- amorphous In-Ga-Zn oxide (In:Ga:Zn = 1:3:2), O atom (neighbours Ga at 1.83 Å (which has 4 O), Zn at 1.97 Å (4 O), In at 2.10 Å (4 O); 3.11 Å from the defect) at an O vacancy holding one H (charge 0; as H on metal; the missing O was bonded to 1 In and 2 Ga; nearest metals Ga at 1.8 Å, Ga at 2.0 Å, In at 2.4 Å, Zn at 3.3 Å and In at 3.6 Å): r²SCAN (remark: a learned potential made the glass; this form is never the stable one in HSE06) site-projected s spin magnetisation (PAW sphere) 0.008 electrons, spin-up minus spin-down p occupancy of the atom's PAW sphere 0.061 electrons
- α-cristobalite SiO2 (101) slab, OCH3 coverage 4.9 nm⁻², etch step (*O)3Si(OCH3) + H2O(g) → (*O)3Si(OH) + CH3OH(g) (H2O replacing OCH3), 1.63 nm² supercell: HSE06-D3(BJ)//r²SCAN+rVV10 (remark: r2SCAN+rVV10 missed its lab check on barriers) intrinsic activation barrier (referenced to the adsorbed reactants) 1.56 eV, relative TS energy (separated reactants = 0) 1.14 eV, backward activation energy Ea,b (adsorbed products as reference) 1.36 eV
- Si3H8* ⟶ SiH3SiHSiH3* + H* on a 5.1 nm⁻² F-precovered, Si-terminated IrSi(011) surface (b < a < c), 1.57 nm² surface supercell: r²SCAN+rVV10//rev-vdW-DF2 (remark: the same calculation in rev-vdW-DF2 missed its lab check on clean surfaces' barriers; a bond is so stretched that an adsorbate may be little more than its pieces; an adsorbed state may be short-lived; the saddle is mainly another motion than the bond's breaking) reverse barrier referenced to the products adsorbed separately 2.52 eV
- pristine Cu(111) after an uptake of 4.6 I atoms nm⁻², recoil ejection of CuI from the surface, single trajectory, E_recoil = 6.109 eV, whole-group kick of CuI (shared ligands counted) outward along the surface normal, 9 Cu-Cu + 2 I-Cu anchoring bonds, Cu depth 2.22 Å below the highest atom, 0.66 nm² cell at 0 K: r²SCAN molecular dynamics PE gain (t = 22.85 fs) 0.58 eV, PE gain (t = 46 fs) 1.27 eV, PE gain (t = 65.97 fs) 1.81 eV, PE gain (t = 91.13 fs) 2.46 eV, PE gain (t = 124.14 fs) 3.18 eV, PE gain (t = 150.96 fs) 3.49 eV
- Si2H6* → SiH3SiH2* + H* on Cl-precovered, Si-terminated NbSi2(10-12) (9.1 Cl/nm²), 1.53 nm² surface supercell: RPBE//rev-vdW-DF2 (remark: the surface itself rearranges; the layer rearranges into a lower form than its reference; an adsorbed state may be short-lived; it may split as it lands; the layer has a lower arrangement that the search missed; counts from the reactant's rearranged layer; the top may be too high, as its layer is in a higher form than the reactant's; the search may have missed a lower arrangement of the layer; may include a further rebuilding of the surface; the barrier may be far too high, as the top wasn't joined to the reactant; getting through the layer probably has a higher barrier; no saddle, as the path falls straight to the products; the reactant is unbound in this method, so this means little) E_max(proposed path) − E(adsorbed reactant) 1.79 eV
- amorphous 2:1:2 indium-gallium-zinc oxide, O atom (bonded to 1 In, 1 Ga and 1 Zn at 1.83 to 2.16 Å), pristine, quenched model 6: HSE06 on r²SCAN geometries (remark: such values missed their lab check; a learned potential made the glass) ¹⁷O quadrupolar coupling constant C_Q 5.13 MHz
- SiHF3 on Si-terminated HfSi(210) (b < c < a setting): optB88-vdW//rev-vdW-DF2 (remark: the same calculation in rev-vdW-DF2 missed its lab check; some starts fell apart, so it may be short-lived) adsorption energy ΔE_ads (exothermic negative) -1.03 eV, formation energy taking HF(g), SiH4(g) and H2(g) as reference states -5.10 eV
- gaseous SiF4(NHMe2), name: (dimethylamine)tetrafluorosilicon: binary-encounter-Bethe (BEB) theory on G0W0 levels//ωB97X-D3(BJ) (remark: not checked against measurements) electron kinetic energy at the ionisation cross-section peak (E_peak) 98 eV
- a-HfO2/a-InGa3Zn2O8 stack, O atom (bonded to 1 N at 1.20 Å and 1 Zn at 2.10 Å with an angle of 116°; bonded to the added N; 0.5 Å into the amorphous InGa3Zn2O8 from the interface) at an O vacancy with added N (charge +5; 0.3 Å into the amorphous HfO2 from the interface) in a stack: HSE (remark: one small model of the interface; includes a wider rearrangement of the stack; atoms move off their sites) ground-state IAO charge of O -0.32 e
- aqueous oxidation of the Si-H bond of Si(CH3)3-H (a cluster model of hydrogen-rich SiC or SiCO) by HO2⁻, +3 explicit H2O, 1 M etchant, 1-step oxidation, alternative to the lowest route found: r²SCAN-D4/SMD//B3LYP-D4 (remark: this method missed its lab check) activation free energy at 25 °C (largest rise from the reactants or any earlier minimum) 73.7 kJ/mol
- zinc-blende cadmium(II) telluride (F-43m), Cu in an interstitial position, at the lowest point of the migration energy curve: GGA-PBEsol (remark: a rival form or path lies close; not checked against measurements) relaxation volume in charge state +1 with the Fermi level at the valence band maximum 12.3 Å3, relaxation volume (charge state +1, electron reservoir at the CBM) 23.6 Å3
- wurtzite Al0.67Sc0.33N co-doped with 4.17% C and 4.17% O on the anion sublattice, zero external stress, single Al32Sc16C2N44O2 SQS cell, concerted ferroelectric switching via layered hexagonal geometry: DFT-LDA (remark: the same calculation in r2SCAN+rVV10 missed its lab check; real films switch at far lower fields) homogeneous-switching coercive field from the path's steepest slope, forward 8.7 MV/cm, ideal coercive field from the steepest point of the switching energy profile, backward 5.1 MV/cm
- Al(CH3)2Cl adsorbed on Al-terminated RuAl(100) precovered with 1.9 dmbd per nm², 1.61 nm² cell, dmbd: 2,3-dimethylbutadiene: RPBE//rev-vdW-DF2 (remark: the same calculation in rev-vdW-DF2 missed its lab check on clean surfaces) adsorption energy ΔE_ads (exothermic negative) -0.04 eV
- Hf0.5Zr0.5O2 (polar orthorhombic, Pca2_1) with Mg on 3.12% of cation sites and O-site vacancies of which 1.56% of O sites are compensating and 1.56% uncompensated, fully relaxed (zero stress), one Zr16Hf15MgO62 SQS realization, single ferroelectric domain, Voigt axes 1 ∥ long lattice vector and 3 ∥ P counted from fluorite: HSE (remark: not checked against measurements) piezoelectric strain constant d33 -1.3 pm/V, piezoelectric strain constant d31 -2.1 pm/V, piezoelectric strain constant d32 -1.9 pm/V, piezoelectric strain constant d15 -0.3 pm/V, piezoelectric strain constant d24 11.3 pm/V, d33,f of a substrate-clamped film along the c axis -2.33 pm/V
- β-gallia, Mg–Mg complex (Mg_Ga–Mg_Ga), charge 0, spin 1, on the Ga site with 4 O at a mean 1.84 Å and the Ga site with 6 O at a mean 2.00 Å, about C1 symmetry, nucleus: O with 1 Ga at 1.88 Å and 2 Mg at 1.97 to 2.08 Å, with the most spin: HSE site-projected net spin of p character (PAW sphere) 0.645 electrons
- Ni(111) (one adatom), reaction Ni* + 2 HCl(g) + 2 NH3(g) → NiCl2(NH3)2(g) + H2(g) at the added Ni atom (originally bonded to 3 Ni), surface unit cell of 1.30 nm²: r²SCAN+rVV10 (remark: not checked against measurements; another spin state is close in energy) overall reaction energy per removed atom -2.70 eV